| crystal | case | theory | remark | reaction Gibbs energy at 25 °C and 1 bar partial pressure of each gas [eV] | reaction Gibbs energy at 400 °C and 1 bar partial pressure of each gas [eV] | reaction Gibbs energy at 900 °C and 1 bar partial pressure of each gas [eV] |
|---|---|---|---|---|---|---|
| amorphous SiBCN with 8% H (modelled as Si28B24N54C8H10) | reaction Si-N + HBr → Si-Br + H-N of one molecule with one Si-N bond, at one 1.66 Å bond picked as typical, with the attacked Si bonded to 3 N and 1 C, and the leaving N to 1 B and 1 Si at an angle of 144° to the bond | r2SCAN+rVV10 | this method missed its lab check on reaction energies; the glass is a bond-switching model; other bonds change too; this glass's gap and easiest reactions may be those of defects; the molecule splits at another bond first; the attacked bond doesn't fully break | 3.27 | 3.93 | 4.79 |
| non-crystalline GeSe | reaction Ge-Ge + HF → Ge-F + H-Ge of one molecule with one Ge-Ge bond, at one 2.62 Å bond picked for a low transition state, with the attacked Ge bonded to 2 Se and 2 Ge, and the leaving Ge to 1 Se and 2 Ge at angles of 81° and 101° to the bond | r2SCAN+rVV10 | this method missed its lab check on reaction energies; a learned potential made the glass; other bonds change too | 0.99 | 1.54 | 2.23 |
| porous organosilica glass (SiCOH) with Me/Si = 2/3 (simulation cell: Si₂₇C₁₈O₄₅H₅₄) | reaction Si-O + H2S → Si-SH + H-O of one molecule with one Si-O bond, at one 1.63 Å bond picked for a low transition state, with the attacked Si bonded to 3 O and 1 C, and the leaving O to 2 Si at an angle of 144° to the bond | r2SCAN+rVV10 | this method missed its lab check on reaction energies; the glass is a bond-switching model | 0.91 | 1.49 | 2.21 |
| x = 1.5 composition of a-SiOₓ modeled by Si₄₄O₆₆ | reaction Si-Si + HCl → Si-Cl + H-Si of one molecule with one Si-Si bond, at one 2.38 Å bond picked for a low transition state, with the attacked Si bonded to 3 O and 1 Si, and the leaving Si to 2 O and 2 Si at angles of 108°, 108° and 115° to the bond | r2SCAN+rVV10 | this method missed its lab check on reaction energies; the glass is a bond-switching model | -0.34 | 0.26 | 1.05 |